Computed values

* Mg3S4Zn (space group R-3m): r2SCAN+D4 softest optical mode frequency at q = 0 (negative if unstable) 82.92 cm^-1, mean electronic dielectric constant ε_∞ 5.566, long-wavelength index of refraction (isotropic average) 2.359, signed birefringence (n_ε − n_ω) -0.032
* AsCo4La2P3 (space group Amm2): MACE-MPA-0 (machine-learned potential) softest optical mode frequency at q = 0 (negative if unstable) 82.08 cm^-1
* CNb2Zn (space group P6_3/mmc), biaxially strained by -1% in the (10-10) plane: DFT-PBEsol softest optical mode frequency at q = 0 (negative if unstable) 70.85 cm^-1
* Al2AuLaZn (space group I-4m2): hybrid DFT (HSE06) softest optical mode frequency at q = 0 (negative if unstable) 54.42 cm^-1
* S4Te3Y4 (space group C2/m): PET-MAD-S 1.6 (machine-learned potential) softest optical mode frequency at q = 0 (negative if unstable) 20.64 cm^-1
* NbZn (space group P2_1/m): PET-MAD-S 1.6 (machine-learned potential) softest optical mode frequency at q = 0 (negative if unstable) 104.5 cm^-1
* CNNb2Ta2 (space group P3m1), biaxially strained by -1% in the (11-20) plane: DFT-PBEsol softest optical mode frequency at q = 0 (negative if unstable) 74.15 cm^-1
* Lu2S2Se (space group Immm): DFT-PBEsol softest optical mode frequency at q = 0 (negative if unstable) 55.90 cm^-1, mean electronic dielectric constant ε_∞ 7.020, long-wavelength index of refraction (isotropic average) 2.650